* BaLa2O4 (barium lanthanum oxide) (Fd-3m, #227): DFT-r2SCAN density ρ 5.51 g cm⁻³, E_compound − E_competing phases 22 meV/atom, crystal binding energy relative to isolated atoms 6.45 eV/atom